{"formula": "α-cristobalite SiO2(101) with 4.9 single Si-OH groups per nm²", "case": "reaction O-Cu(acac)* + HCOOH → O-Cu(O2CH)* + Hacac (co-reactant's ligand exchange; following O-H* + Cu(acac)2 → O-Cu(acac)* + Hacac; the grafted Cu is bonded to one O of the surface), 1.63 nm² cell", "xc": "r2SCAN+rVV10", "remark": "this method missed its lab check on barriers; a higher saddle may lie on the way", "activation barrier relative to the adsorbed state [eV]": 1.13, "apparent activation energy (TS relative to the separated reactants) [eV]": 0.02, "activation energy of the reverse reaction starting from the adsorbed products [eV]": 0.20, "overall barrier height, largest energy difference between any state and a later, higher one, counting desorption [eV]": 2.11}
{"formula": "AlN(10-10), with one OH on each top Al and one H on each top N", "case": "reaction O-H* + ZnEt2 → O-ZnEt* + C2H6 (first ligand exchange), 0.93 nm² cell", "xc": "rev-vdW-DF2//r2SCAN+rVV10", "remark": "r2SCAN+rVV10 missed its lab check on barriers", "energy barrier relative to the adsorbed reactants [eV]": 0.69, "ΔE‡ relative to separated reactants [eV]": 0.00, "Ea,rev (from adsorbed products) [eV]": 1.55, "largest energy rise from any state to any later state along the reaction coordinate, including product desorption [eV]": 0.69}
{"formula": "clean cation-polar (A) InP(111)-2×2 surface", "case": "reaction AsH3(g) → AsH2* + H* (dissociative adsorption; AsH2 goes to the In atom and H to the P atom) at two bonded surface atoms (bare In and bare P), 1.80 nm² cell", "xc": "RPBE//r2SCAN+rVV10", "remark": "r2SCAN+rVV10 missed its lab check on barriers", "activation barrier relative to the adsorbed state [eV]": 0.91, "apparent activation energy (TS relative to the separated reactants) [eV]": 0.93, "reverse barrier [eV]": 1.38}
{"formula": "(0001) surface of β-Si3N4 covered with NH2 (6.0 nm⁻²) and NH (6.0 nm⁻²)", "case": "reaction Ta-N-H* + Si2Cl6 → Ta-N-Si(SiCl3)Cl2* + HCl (next cycle's ligand exchange; following N-H* + TaCl5 → N-TaCl4* + HCl and then N-TaCl4* + NH3 → N-TaCl3(NH2)* + HCl and then N-TaCl3(NH2)* + NH3 → N-TaCl2(NH2)2* + HCl and then N-TaCl2(NH2)2* + NH3 → N-TaCl(NH2)3* + HCl and then N-TaCl(NH2)3* + NH3 → N-Ta(NH2)4* + HCl; the grafted Ta is bonded to one NH of the surface; SiCl3 = trichlorosilyl), 1.50 nm² cell", "xc": "rev-vdW-DF2//r2SCAN+rVV10", "remark": "r2SCAN+rVV10 missed its lab check on barriers; a higher saddle may lie on the way", "energy barrier relative to the adsorbed reactants [eV]": 1.10, "ΔE‡ relative to separated reactants [eV]": -0.37}
{"formula": "Ge(111) surface with each topmost Ge atom bonded to one H atom", "case": "etch step (*Ge)GeCl3 + H2O(g) → *GeH + GeCl3(OH)(g) (H2O breaking the last Ge-Ge back bond), 1.25 nm² cell", "xc": "HSE06-D3(BJ)//r2SCAN+rVV10", "remark": "r2SCAN+rVV10 missed its lab check on barriers", "activation barrier relative to the adsorbed reactants [eV]": 2.47, "E(TS) − E(separated reactants) [eV]": 2.23, "reverse barrier height measured from the adsorbed product state [eV]": 1.65, "overall activation barrier including desorption (largest uphill energy difference from any state to a later one) [eV]": 2.47}
{"formula": "Si(110), with one H on each top Si atom", "case": "etch step (*Si)(*SiH)SiCl2 + HCl(g) → (*Si)SiCl3 + *SiH2 (HCl breaking the Si-Si chain bond; once the site has reacted with 1 HCl), 1.25 nm² cell", "xc": "r2SCAN+rVV10", "remark": "this method missed its lab check on barriers", "activation barrier relative to the adsorbed reactants [eV]": 1.64}
{"formula": "β-ZrF4(100) surface", "case": "ligand transfer F* + TiCl4 → Cl* + TiFCl3, which hands Cl to a top Zr atom (originally bonded to 6 F; already with 1 Cl in place of as many F), 1.54 nm² cell", "xc": "r2SCAN+rVV10", "remark": "this method missed its lab check on barriers; a higher saddle may lie on the way; a lower path may exist", "activation barrier relative to the adsorbed state [eV]": 0.86, "energy of the transition state relative to the isolated reactants [eV]": 0.08, "Ea,rev (from the adsorbed products) [eV]": 0.43, "maximum energy climb along the path through desorption, from any state to a later one [eV]": 1.05}
{"formula": "otherwise bare AlAs(110)", "case": "reaction H2(g) + Cl* → H* + HCl(g) (exchange with a surface group; the molecule's H atom bonds to the surface group's Cl atom, and the rest of the molecule stays on the surface) at a surface Al atom, a neighbouring As bears H, 1.36 nm² cell", "xc": "ωB97M-V//r2SCAN+rVV10", "remark": "not checked against measurements; the products lie above the transition state; the saddle covers only part of the step", "activation barrier relative to the adsorbed state [eV]": 0.92, "apparent activation energy (TS relative to the separated reactants) [eV]": 0.73, "overall barrier height, largest energy difference between any state and a later, higher one, counting desorption [eV]": 1.74}
{"formula": "clean m-WO3(001)", "case": "etch step CCl4(g) → CCl3 (near the surface, with no covalent bond to it) + Cl (on 1 W), where the CCl3 is held as a cation (CCl4 breaking its C-Cl bond), 1.08 nm² cell", "xc": "r2SCAN+rVV10", "remark": "not checked against measurements; the saddle may be that of another motion", "activation barrier relative to the adsorbed state [eV]": 1.21, "energy of the transition state relative to the isolated reactants [eV]": 0.64, "reverse barrier [eV]": 0.39, "overall activation barrier (maximum energy increase from any state to a subsequent one) [eV]": 1.21}
{"formula": "Cl/Si0.5Ge0.5(100)-(2×1) at a coverage of one Cl on each dimer atom", "case": "etch step (*Ge)2GeCl2 + HCl(g) → (*Ge)GeCl3 + *GeH (HCl breaking the Ge-Ge back bond; once the site has reacted with 1 HCl), at the Ge that starts bonded to Cl at 2.17, Cl at 2.18, Ge at 2.45 and Ge at 2.46 Å, whose 2.46 Å bond breaks, 1.22 nm² cell", "xc": "RPBE//r2SCAN+rVV10", "remark": "r2SCAN+rVV10 missed its lab check on barriers; includes the strain of a crowded layer; one random arrangement of the alloy", "activation barrier relative to the adsorbed reactants [eV]": 1.85, "E(TS) − E(separated reactants) [eV]": 1.91, "reverse barrier [eV]": 1.47, "overall reaction barrier, taken as the greatest climb from any state to one after it [eV]": 1.91}
{"formula": "InN(10-10) clean surface", "case": "reaction Ga(C2H5)3(g) → Ga(C2H5)2* + C2H5* (dissociative adsorption; Ga(C2H5)2 goes to the N atom and C2H5 to the In atom) at two bonded surface atoms (bare In and bare N), 1.61 nm² cell", "xc": "rev-vdW-DF2//r2SCAN+rVV10", "remark": "r2SCAN+rVV10 missed its lab check on barriers", "activation barrier relative to the adsorbed state [eV]": 0.11, "apparent activation energy (TS relative to the separated reactants) [eV]": -1.67, "reverse barrier [eV]": 0.83}
{"formula": "CuCl(110)", "case": "ligand transfer Cl* + Al(CH3)3 → CH3* + AlCl(CH3)2, which hands CH3 to a top Cu atom (originally bonded to 3 Cl), 1.60 nm² cell", "xc": "HSE06-D3(BJ)//r2SCAN+rVV10", "remark": "r2SCAN+rVV10 missed its lab check on barriers; no saddle was found; the product has a lower form; the whole slab distorted, so it may not be the real surface", "activation barrier relative to the adsorbed state [eV]": 1.93}
{"formula": "clean (110) facet of GaP", "case": "etch step *GaCl2 + Cl2(g) → *GaCl2-Cl + Cl (on 1 P), where Cl is shared with Ga (Cl2 splitting its Cl-Cl bond; once the site has reacted with 2 Cl2), 1.25 nm² cell", "xc": "rev-vdW-DF2//r2SCAN+rVV10", "remark": "not checked against measurements; a barrierless path may exist; a higher saddle may lie on the way; a lower path may exist; the molecule first splits at other atoms; the saddle covers only a later part of the step", "kinetic barrier from the starting point of the reaction pathway [eV]": 0.29, "E(TS) − E(separated reactants) [eV]": -2.94}
{"formula": "bare InAs(110)", "case": "reaction H2 → H* + H* (dissociative adsorption), 1.57 nm² cell", "xc": "ωB97M-V//r2SCAN+rVV10", "remark": "r2SCAN+rVV10 missed its lab check on barriers", "activation barrier relative to the adsorbed state [eV]": 1.73, "apparent activation energy (TS relative to the separated reactants) [eV]": 1.62, "reverse barrier [eV]": 1.28, "effective energy barrier (largest climb from any state to any later state on the path) [eV]": 1.73}
{"formula": "α-AlF3(01-12) at its sixfold-coordinated site", "case": "ligand transfer F* + SnCl4 → Cl* + SnFCl3, which hands Cl to a top Al atom (originally bonded to 6 F), 1.92 nm² cell", "xc": "r2SCAN+rVV10", "remark": "this method missed its lab check on barriers; a higher saddle may lie on the way; a lower path may exist; the saddle may be that of another motion", "activation barrier relative to the adsorbed state [eV]": 1.34, "energy of the transition state relative to the isolated reactants [eV]": -0.15, "Ea,rev (from the adsorbed products) [eV]": 1.22, "maximum energy climb along the path through desorption, from any state to a later one [eV]": 2.17}
{"formula": "hydroxylated monoclinic HfO2(001), with 7.6 bridging OH per nm²", "case": "reaction O-Zr(C5H5)(NMe2)2* + H2O → O-Zr(C5H5)(NMe2)(OH)* + HNMe2 (co-reactant's ligand exchange; following O-H* + ZrCp(NMe2)3 → O-Zr(C5H5)(NMe2)2* + HNMe2; the grafted Zr is bonded to two O and one OH of the surface), 1.06 nm² cell", "xc": "r2SCAN+rVV10", "remark": "this method missed its lab check on barriers; a higher saddle may lie on the way; the barrier may be largely the molecule's release from another site", "energy barrier relative to the adsorbed reactants [eV]": 0.82, "ΔE‡ relative to separated reactants [eV]": -0.18, "Ea,rev (from adsorbed products) [eV]": 1.09}
{"formula": "amorphous Hf2Si2O5N2", "case": "reaction Si-O + HBr → Si-Br + H-O of one molecule with one Si-O bond, at the bond with the lowest transition state found", "xc": "rev-vdW-DF2 on r2SCAN+rVV10 geometries", "remark": "barely checked against measurements; a learned potential made the glass; probably about 0.2 eV too low, to judge by coupled cluster on molecules; the search is unsure in glasses with a metal; the molecule may have easier ways to react; the attacked bond doesn't fully break; includes the molecule's move from another atom, where it may react more easily", "activation energy Ea from the lowest-energy pre-reaction state at the bond [eV]": 0.45}
{"formula": "otherwise clean Ge(111)-2×2 with adatoms", "case": "reaction CH3* + H* → CH4(g) (recombinative desorption) at an adatom and the nearest rest atom (Ge-CH3 and Sn-H), 1.66 nm² cell", "xc": "HSE06-D3(BJ)//r2SCAN+rVV10", "remark": "r2SCAN+rVV10 missed its lab check on barriers", "reaction barrier [eV]": 2.28, "activation energy of the reverse reaction starting from the adsorbed products [eV]": 2.45}
{"formula": "W(110) surface, no adsorbates or surface termination groups", "case": "reaction Si2H6 → SiH3* + SiH3* (dissociative adsorption), 1.13 nm² cell", "xc": "r2SCAN+rVV10", "remark": "this method missed its lab check on barriers; no saddle was found", "reaction barrier referenced to the starting point of the path [eV]": 0.00}
{"formula": "amorphous phase of HfSiO4", "case": "reaction Si-O + CH3OH → Si-OCH3 + H-O of one molecule with one Si-O bond, at one 1.63 Å bond picked as typical, with the attacked Si bonded to 4 O, and the leaving O to 1 Si and 1 Hf at an angle of 137° to the bond", "xc": "r2SCAN+rVV10", "remark": "barely checked against measurements; a learned potential made the glass; other bonds change too; probably about 0.2 eV too low, to judge by coupled cluster on molecules; the search is unsure in glasses with a metal; the highest of 2 saddles; includes the molecule's move from another atom, where it may react more easily; the attacked bond doesn't fully break; a higher saddle may lie on the way", "activation energy Ea from the lowest-energy pre-reaction state at the bond [eV]": 1.93}